Computed values

At the hybrid DFT (HSE06) level, SnGe2C [R3m] shows a DOS within ~0.4 eV of E_F of 0.031 states/eV per atom.
According to DFT (r2SCAN), MoS3 [Imma] has a DOS within ~0.4 eV of E_F of 0.617 states/eV per atom.
According to DFT (PBEsol), In2Al2NSb3 [Pmm2] has a DOS within ~0.4 eV of E_F of 0.214 states/eV per atom, a VRH shear modulus G of 21.87 GPa, a Hill-averaged Young's modulus of 58.09 GPa, a ν (Hill average) of 0.328, a polycrystalline P-wave velocity of 3.963 km s⁻¹ and a polycrystalline transverse sound velocity of 2.006 km s⁻¹.
At the hybrid DFT (HSE06) level, Al2AgCo2 [Cm] shows a DOS within ~0.4 eV of E_F of 0.262 states/eV per atom, a DOS spin polarization near E_F of -1.80 % and a maximum local spin moment of 1.946 Bohr magnetons.
According to DFT (r2SCAN), ordered TaMo1.5W0.5 [Cmmm] has a DOS within ~0.4 eV of E_F of 0.503 states/eV per atom, a frequency of the highest optical mode at Γ in the computed cell of 249.9 cm-1 and an E_mix (ref. Ta5W and Mo5W, both Cmmm) of -151.6 meV atom⁻¹.
According to rev-vdW-DF2, VCu2Te2S2 [Cmm2] has a DOS within ~0.4 eV of E_F of 0.492 states/eV per atom, a frequency of the highest optical mode at Γ in the computed cell of 471.6 cm-1 and an E_mix (ref. Cu2VS4 and Cu2VTe4, both P-42m) of -26.77 meV atom⁻¹.
At the DFT (PBEsol) level, W5Y [P2/m] shows a DOS within ~0.4 eV of E_F of 0.642 states/eV per atom and a frequency of the highest optical mode at Γ in the computed cell of 256.4 cm-1.
According to DFT-LDA, MnIn [Pm-3m] (remark: not the ground state) has a DOS within ~0.4 eV of E_F of 1.325 states/eV per atom and a maximum local spin moment of 3.025 Bohr magnetons.
At the DFT-LDA level, MoW2ZrSi8 [Pmmm] shows a DOS within ~0.4 eV of E_F of 0.235 states/eV per atom.
At the optB88-vdW level, InAl3Ag4Sc4 [Imm2] shows a DOS within ~0.4 eV of E_F of 0.709 states/eV per atom.
At the DFT (PBEsol) level, ordered Sn0.2Ge0.7Si0.1 [Imm2] shows a DOS within ~0.4 eV of E_F of 0.059 states/eV per atom.
At the SCAN+rVV10 level, In2Pd [Fm-3m] (remark: doubtful) shows a DOS within ~0.4 eV of E_F of 0.315 states/eV per atom.
According to rev-vdW-DF2, Co2Rh3Ca2B4 [Fmmm] has a DOS within ~0.4 eV of E_F of 0.365 states/eV per atom.
At the DFT (r2SCAN) level, InCdTi10 [C2/m] (-3% axial strain along [100] at fixed cross-section) shows a DOS within ~0.4 eV of E_F of 1.204 states/eV per atom, a strain energy of 7.407 meV atom⁻¹ and a σ (uniaxial, tension positive) of -4.467 GPa.
According to AM05, Bi3Pb4Au4Sb [P-43m] (remark: doubtful) has a DOS within ~0.4 eV of E_F of 0.357 states/eV per atom.
At the DFT (r2SCAN) level, Ti6Nb2MoNi3 [Cmmm] shows a DOS within ~0.4 eV of E_F of 1.028 states/eV per atom, a frequency of the highest optical mode at Γ in the computed cell of 281.2 cm-1 and an E_mix (ref. Ti2NbNi and Ti2MoNi, both P4/mmm) of 10.44 meV atom⁻¹.
At the PBEsol+SOC level, Al6Co4RhAg [I4/mmm] shows a DOS within ~0.4 eV of E_F of 0.449 states/eV per atom.
At the DFT (PBEsol) level, Nb2AlTiO8 [C222] (remark: doubtful: it relaxed to a cell whose proportions differ from the given one's by over 8%) shows a DOS within ~0.4 eV of E_F of 0.520 states/eV per atom, a VRH shear modulus G of 50.25 GPa, a Hill-averaged Young's modulus of 138.1 GPa, a frequency of the highest optical mode at Γ in the computed cell of 789.4 cm-1, an E_mix (ref. TiNbO4 and AlNbO4, both I-4m2) of -12.45 meV atom⁻¹ and a ν (Hill average) of 0.374.
At the DFT (PBEsol) level, Nb2MoTaTi2C6 [C2] (remark: doubtful: it relaxed to a cell whose proportions differ from the given one's by over 8%) shows a DOS within ~0.4 eV of E_F of 0.342 states/eV per atom, a VRH shear modulus G of 217.4 GPa, a Hill-averaged Young's modulus of 530.0 GPa, a frequency of the highest optical mode at Γ in the computed cell of 716.5 cm-1, an E_mix (ref. TiTaNbC3 and TiMoNbC3, both Imm2) of -2.467 meV atom⁻¹ and a ν (Hill average) of 0.218.
According to TM, AlWNbTi [Cmm2] has a DOS within ~0.4 eV of E_F of 0.575 states/eV per atom.
According to BEEF-vdW, Sc3CoNiPt [I4/mmm] has a DOS within ~0.4 eV of E_F of 0.631 states/eV per atom, a DOS spin polarization near E_F of 2.89 %, a maximum local spin moment of 0.856 Bohr magnetons and an E_mix (ref. Sc3CoNi2 and Sc3CoPt2, both P4/mmm) of -8.717 meV atom⁻¹.
According to MS0, Ru3NbSi2 [P4/mmm] has a DOS within ~0.4 eV of E_F of 0.496 states/eV per atom.
According to optB86b-vdW, Co9Mo2V [P-3m1] has a DOS within ~0.4 eV of E_F of 0.969 states/eV per atom.
At the MN15-L level, AuMoTa [Cmmm] shows a DOS within ~0.4 eV of E_F of 0.638 states/eV per atom.